DFT results

HSE06 ΔSCF on r2SCAN+rVV10 geometries predicts that a surface Mg atom (bonded to 4 O, and to F of the adsorbate; 0.1 Å below the adsorbate-free surface's top heavy atom; one of 2 alike) beside the adsorbed product of the step WF6 → WF5* + F* on bare, unpassivated (100) MgO (surface coverage 0.71 nm⁻²) (remark: its lab check passed, but had no case like this; the product may have lower forms) has a Mg 2p3/2 relative binding energy (substrate line set to zero) of 1.23 eV.